Simulation summary

Calculations on tetragonal NdOCl (space group P4/nmm, #129) with r2SCAN shifted to the HSE06 gap yield an ordinary refractive index at 589 nm of 2.03 and a RI at 589 nm (along c) of 1.99.
With r2SCAN meta-GGA, we obtain for ScFe2RuC (space group P4/mmm) an occupation n_3d per Sc atom of 1.8, a scandium 3d band centre (filled states only, Fermi level at zero) of -2.10 eV, an occupation n_3d per Fe atom of 6.7, an iron 3d band centre (filled states only, Fermi level at zero) of -2.26 eV, an occupation n_4d per Ru atom of 7.2 and a ruthenium 4d band centre (filled states only, Fermi level at zero) of -2.70 eV.
With r2SCAN meta-GGA, we obtain for tetragonal Mo-Pt-Zn compound MoPt6Zn (space group P4/mmm, #123) a density of states at the Fermi energy including spin-orbit interaction of 0.49 per eV per atom.
With r2SCAN+rVV10, we obtain for triclinic C18H10BF2N3 (space group P-1, #2) an electron effective mass at 15° from [11−1] of 1.7 mₑ, an electron eff. mass (25° off the (100) normal) of 4.5 mₑ and an electron effective mass at 21° from [011] of 6.2 mₑ.
With r2SCAN+rVV10, we obtain for triclinic C10H16N6S (space group P-1, #2) an occupation n_3p per S atom of 4.4 and a barycentre of the filled part of the S 3p band referenced to the valence band edge Ev of -1.26 eV.
Calculations on hexagonal Mg-Ni-Ag compound Mg6NiAg2 (space group P-62m, #189) with r2SCAN meta-GGA yield an unscreened Drude plasma frequency ħω_p of 5.77 eV, a lowest of the three principal unscreened plasma energies of 5.01 eV, a position of the lowest plasmon resonance of 10.51 eV, a plasmonic FOM (−Re ε/Im ε) at 633 nm of 0.83, a percentage of solar radiation absorbed by an opaque slab of 21 % and a luminous transmittance T_lum for a 10 nm thin film of 20 %.
Calculations on tetragonal La2AuZn4Si3 (lanthanum gold zinc silicide) (space group P-4m2, #115) with r2SCAN meta-GGA yield a ΔHf of -0.53 eV/atom.
With r2SCAN+rVV10, we obtain for hexagonal GdHI2 (space group P63/mmc, #194) a computed band gap of 2.72 eV.
With HSE06 hybrid DFT, we obtain for TlCu2AlTe4 (space group I-42m) a computed direct band gap of 0.49 eV, a computed band gap with SOC of 0.20 eV and a computed smallest direct gap including spin–orbit coupling (SOC) of 0.26 eV.
Calculations on monoclinic Cs2Tl3Sb (cesium thallium antimonide) (space group C2/c, #15) with r2SCAN meta-GGA yield a mean Cs Bader volume of 44.4 Å^3, a mean Tl Bader volume of 42.1 Å^3 and a mean Sb Bader volume of 48.2 Å^3.
Calculations on orthorhombic Cr-Rh compound CrRh (space group Pmma, #51) with r2SCAN meta-GGA yield a total magnetic moment per atom of 0.00 μB/atom.
With r2SCAN+U, we obtain for orthorhombic Mg2Mn3O8 (magnesium manganese oxide) (space group Pmn21, #31) an electron band mass of 2.10 mₑ.
Calculations on β-AgCuPO4 with r2SCAN+U yield a computed band gap of 1.52 eV.
With r2SCAN meta-GGA, we obtain for monoclinic Li3TlRh2O6 (lithium thallium rhodium oxide) (space group C2/m, #12) a mean Li Bader volume of 3.2 Å^3, a mean Tl Bader volume of 15.2 Å^3, a mean Rh Bader volume of 12.0 Å^3 and a mean O Bader volume of 12.5 Å^3.
With r2SCAN+rVV10, we obtain for La6PSe2S3 (space group C2/m) a closest La–S contact distance of 2.91 Å, a closest La–P contact distance of 2.95 Å and a closest La–Se contact distance of 3.04 Å.
With r2SCAN meta-GGA, we obtain for orthorhombic V-W-Mo compound VW3Mo2 (space group Cmmm, #65) a closest V–W contact distance of 2.68 Å, a closest W–Mo contact distance of 2.68 Å and a dNN(Mo–Mo) of 2.72 Å.
With r2SCAN meta-GGA, we obtain for W2PdPt8 (space group C2/m) a CIE 1976 lightness of 85, a CIE 1976 a* coordinate of 1, a b* coordinate in CIELAB colour space of 2 and a metric chroma C*ab of 2.
With r2SCAN+U, we obtain for trigonal PbNiMo2O8 (lead nickel molybdenum oxide) (space group P-3m1, #164) an average volume per atom of 15.7 Å3/atom.
Calculations on monoclinic Ba3CrTi2O9 (barium chromium titanium oxide) (space group C2/m, #12) with r2SCAN+U yield a closest Cr–O contact distance of 1.93 Å, a closest Ti–O contact distance of 1.94 Å and a closest Ba–O contact distance of 2.78 Å.
Calculations on monoclinic Cs2ThSe3 (cesium thorium selenide) (space group C2/m, #12) with r2SCAN+rVV10 yield a mean Cs Bader volume of 39.2 Å^3, a mean Th Bader volume of 23.0 Å^3 and a mean Se Bader volume of 40.8 Å^3.
With r2SCAN meta-GGA, we obtain for cubic Eu-Be compound EuBe13 (space group Fm-3c, #226) a dNN(Be–Be) of 2.15 Å and a closest Eu–Be contact distance of 3.03 Å.
With r2SCAN meta-GGA, we obtain for trigonal CsTc(SO4)2 (space group P-3, #147) an effective mass of holes in the a–b plane of 9.4 mₑ.
Calculations on triclinic TiCl3 (titanium chloride) (space group P-1, #2) with r2SCAN+U+rVV10 shifted to the HSE06 gap yield a refractive index n for 589 nm light polarised at 54° to the c axis of 1.92, a refractive index at 589 nm for light polarized at 30° to b of 1.98 and a n (λ = 589 nm, E at 25° to a) of 2.11.
Calculations on Ni7AlSn2As2 (space group I4/mmm) with r2SCAN meta-GGA yield a Ni 3d projected DOS at the Fermi level (states/eV per Ni atom) of 0.40, an Al 3p projected DOS at the Fermi level (states/eV per Al atom) of 0.12, a Sn 5s projected DOS at the Fermi level (states/eV per Sn atom) of 0.090, a Sn 5p projected DOS at the Fermi level (states/eV per Sn atom) of 0.26, an As 4s projected DOS at the Fermi level (states/eV per As atom) of 0.018 and an As 4p projected DOS at the Fermi level (states/eV per As atom) of 0.29.
Calculations on tetragonal Ni-Ga-Al compound Ni3GaAl2 (space group P4/mmm, #123) with r2SCAN meta-GGA yield a ΔHf of -0.57 eV/atom.
Calculations on orthorhombic Ba2AgF8 (barium silver fluoride) (space group Immm, #71) with r2SCAN meta-GGA yield a C44 of 34.0 GPa, a C55 of 22.0 GPa and a C66 of 19.1 GPa.
With r2SCAN+U shifted to the HSE06 gap, we obtain for monoclinic RaCo2(PO4)2·H2O (space group C2, #5) a refractive index n for 589 nm light polarised at 45° to the c axis of 1.69, a refractive index for 589 nm light polarised parallel to the b-axis of 1.70 and a n (λ = 589 nm, E at 43° to a) of 1.71.
With r2SCAN meta-GGA, we obtain for cubic Zr-Au-Zn compound ZrAu2Zn (space group Fm-3m, #225) a reflectance trough wavelength of 580 nm and a dip reflectivity R_dip of 44 %.
Calculations on monoclinic Ga6Cr4Se15 (gallium chromium selenide) (space group Cm, #8) with r2SCAN meta-GGA yield a saturation magnetic polarisation Js of 0.24 T.
With r2SCAN+rVV10, we obtain for rhombohedral Ag4Mn3Te8 (silver manganese telluride) (space group R-3m, #166) a computed band gap with SOC of 0.00 eV.
With r2SCAN meta-GGA, we obtain for Ni6GaAl (space group P4/mmm) a C11 of 273 GPa, a C12 of 168 GPa, a C13 of 168 GPa, a C33 of 274 GPa, a C44 of 144 GPa and a C66 of 144 GPa.
Calculations on monoclinic Cs2H2Po (space group C2/c, #15) with r2SCAN+rVV10 yield an electron effective mass me* along the b direction of 0.61 mₑ, an electron effective mass me* at 7° from a of 0.64 mₑ and an electron effective mass me* at 7° from the (001) normal of 0.71 mₑ.